DFT (r2SCAN) run on Rh5Ge7 (I4mm, #107) finished: mean Bader effective charge QB of Rh = -0.56 e, mean Bader effective charge QB of Ge = 0.40 e
DFT (r2SCAN) run on Gd6Co2Ga (Immm, #71) finished: mean Bader effective charge QB of Gd = 0.88 e, mean Bader effective charge QB of Co = -1.66 e, mean Bader effective charge QB of Ga = -1.95 e
DFT (r2SCAN) run on NaNd(SO4)2·H2O (P3121) finished: mean Bader effective charge QB of Na = 0.92 e, mean Bader effective charge QB of Nd = 2.38 e, mean Bader effective charge QB of H = 0.63 e, mean Bader effective charge QB of S = 4.09 e, mean Bader effective charge QB of O = -1.41 e
r2SCAN+rVV10 run on C13H19NO3 (P2_1, #4) finished: mean Bader effective charge QB of C = 0.22 e, mean Bader effective charge QB of H = 0.10 e, mean Bader effective charge QB of O = -1.19 e, mean Bader effective charge QB of N = -1.06 e
r2SCAN+rVV10 run on Cs2KYCl6 (P2_1/c, #14) finished: mean Bader effective charge QB of Cs = 0.88 e, mean Bader effective charge QB of K = 0.85 e, mean Bader effective charge QB of Y = 2.18 e, mean Bader effective charge QB of Cl = -0.80 e
DFT (r2SCAN) run on Hf3CoRu2 (P4/mmm) finished: mean Bader effective charge QB of Hf = 1.51 e, mean Bader effective charge QB of Co = -1.27 e, mean Bader effective charge QB of Ru = -1.62 e
DFT (r2SCAN) run on Li2CdGeO4 (Pmn2_1, #31) finished: mean Bader effective charge QB of Li = 0.90 e, mean Bader effective charge QB of Cd = 1.26 e, mean Bader effective charge QB of Ge = 2.41 e, mean Bader effective charge QB of O = -1.37 e
r2SCAN+rVV10 run on Na2TlCeSe4 (P2/m, #10) finished: mean Bader effective charge QB of Na = 0.85 e, mean Bader effective charge QB of Tl = 0.78 e, mean Bader effective charge QB of Ce = 1.85 e, mean Bader effective charge QB of Se = -1.09 e
DFT (r2SCAN) run on Y3ScP4 (Cmmm) finished: mean Bader effective charge QB of Y = 1.85 e, mean Bader effective charge QB of Sc = 1.75 e, mean Bader effective charge QB of P = -1.82 e
DFT (r2SCAN) run on La3Rh2Ge4 (C2/m) finished: mean Bader effective charge QB of La = 1.56 e, mean Bader effective charge QB of Rh = -1.07 e, mean Bader effective charge QB of Ge = -0.63 e
r2SCAN+rVV10 run on C6H18Cl2CoN18O4 (P1) finished: mean Bader effective charge QB of Co = 1.16 e, mean Bader effective charge QB of C = 1.34 e, mean Bader effective charge QB of O = -1.06 e, mean Bader effective charge QB of N = -0.82 e, mean Bader effective charge QB of H = 0.40 e, mean Bader effective charge QB of Cl = 1.28 e
DFT (r2SCAN) run on Mg2Pt3In (Cmmm, #65) finished: mean Bader effective charge QB of Mg = 1.63 e, mean Bader effective charge QB of Pt = -1.32 e, mean Bader effective charge QB of In = 0.71 e
DFT (r2SCAN) run on LuF3 (P-3m1, #164) finished: mean Bader effective charge QB of Lu = 2.40 e, mean Bader effective charge QB of F = -0.80 e
r2SCAN+rVV10 run on Cs2CePuSe4 (P2/m, #10) finished: mean Bader effective charge QB of Cs = 0.77 e, mean Bader effective charge QB of Ce = 1.81 e, mean Bader effective charge QB of Pu = 1.76 e, mean Bader effective charge QB of Se = -1.28 e
DFT (r2SCAN) run on Ca4Ni2CuC5 (C2/m, #12) finished: mean Bader effective charge QB of Ca = 1.44 e, mean Bader effective charge QB of Ni = -0.32 e, mean Bader effective charge QB of Cu = 0.06 e, mean Bader effective charge QB of C = -1.04 e
r2SCAN+rVV10 run on Sr2USe4 (Pbam, #55) finished: mean Bader effective charge QB of Sr = 1.52 e, mean Bader effective charge QB of U = 2.01 e, mean Bader effective charge QB of Se = -1.26 e
r2SCAN+rVV10 run on K3CePr2Se6 (C2/m, #12) finished: mean Bader effective charge QB of K = 0.80 e, mean Bader effective charge QB of Ce = 1.81 e, mean Bader effective charge QB of Pr = 1.90 e, mean Bader effective charge QB of Se = -1.34 e
DFT (r2SCAN) run on YTi2Pd9 (P4/mmm) finished: mean Bader effective charge QB of Y = 1.71 e, mean Bader effective charge QB of Ti = 1.58 e, mean Bader effective charge QB of Pd = -0.54 e
DFT (r2SCAN) run on Ca2ScIrO6 (C2/m, #12) finished: mean Bader effective charge QB of Ca = 1.61 e, mean Bader effective charge QB of Sc = 2.07 e, mean Bader effective charge QB of Ir = 2.06 e, mean Bader effective charge QB of O = -1.23 e
DFT (r2SCAN) run on LaMgCu (P-62m, #189) finished: mean Bader effective charge QB of La = 1.14 e, mean Bader effective charge QB of Mg = 1.10 e, mean Bader effective charge QB of Cu = -2.24 e
DFT (r2SCAN) run on La2YZn2Ga2 (R-3m, #166) finished: mean Bader effective charge QB of La = 0.76 e, mean Bader effective charge QB of Y = 1.63 e, mean Bader effective charge QB of Zn = -0.60 e, mean Bader effective charge QB of Ga = -0.98 e
r2SCAN+U run on MnO(PO4) (C2/c) finished: mean Bader effective charge QB of Mn = 2.12 e, mean Bader effective charge QB of P = 3.89 e, mean Bader effective charge QB of O = -1.20 e
DFT (r2SCAN) run on Y2MgAu3Zn4 (P-4m2) finished: mean Bader effective charge QB of Y = 1.77 e, mean Bader effective charge QB of Mg = 1.54 e, mean Bader effective charge QB of Au = -1.48 e, mean Bader effective charge QB of Zn = -0.16 e
DFT (r2SCAN) run on Y3ReO8 (P2_1/c, #14) finished: mean Bader effective charge QB of Y = 2.26 e, mean Bader effective charge QB of Re = 3.12 e, mean Bader effective charge QB of O = -1.24 e
DFT (r2SCAN) run on K3AsO3S (R3c, #161) finished: mean Bader effective charge QB of K = 0.85 e, mean Bader effective charge QB of As = 2.39 e, mean Bader effective charge QB of O = -1.30 e, mean Bader effective charge QB of S = -1.03 e
DFT (r2SCAN) run on Y3Rh3InSn2 (Amm2, #38) finished: mean Bader effective charge QB of Y = 1.67 e, mean Bader effective charge QB of Rh = -1.47 e, mean Bader effective charge QB of In = -0.13 e, mean Bader effective charge QB of Sn = -0.23 e
DFT (r2SCAN) run on MoCo2Rh (Cmcm, #63) finished: mean Bader effective charge QB of Mo = 0.80 e, mean Bader effective charge QB of Co = -0.06 e, mean Bader effective charge QB of Rh = -0.68 e
r2SCAN+rVV10 run on C18H20Ag2N8 (P-1, #2) finished: mean Bader effective charge QB of Ag = 0.45 e, mean Bader effective charge QB of C = 0.40 e, mean Bader effective charge QB of N = -1.39 e, mean Bader effective charge QB of H = 0.15 e
r2SCAN+rVV10 run on Ta2PtSe4S2 (C2/m, #12) finished: mean Bader effective charge QB of Pt = 0.06 e, mean Bader effective charge QB of Ta = 1.91 e, mean Bader effective charge QB of Se = -0.61 e, mean Bader effective charge QB of S = -0.72 e
DFT (r2SCAN) run on TcP2O7 (P2_1, #4) finished: mean Bader effective charge QB of Tc = 2.33 e, mean Bader effective charge QB of P = 3.90 e, mean Bader effective charge QB of O = -1.45 e
DFT (r2SCAN) run on Li2ZrGeS4 (P2/m, #10) finished: mean Bader effective charge QB of Li = 0.91 e, mean Bader effective charge QB of Zr = 2.16 e, mean Bader effective charge QB of Ge = 0.97 e, mean Bader effective charge QB of S = -1.24 e
DFT (r2SCAN) run on CaLaNi6Pd2B2 (P6/mmm, #191) finished: mean Bader effective charge QB of Ca = 1.34 e, mean Bader effective charge QB of La = 1.52 e, mean Bader effective charge QB of Ni = -0.19 e, mean Bader effective charge QB of Pd = -0.58 e, mean Bader effective charge QB of B = -0.29 e